Calculated properties

[RPA@r²SCAN] S3 Se1 V5 in Cm, no. 8: ΔE_mix vs. I4/m V5Se4 and I4/m V5S4 = 7.691 meV/atom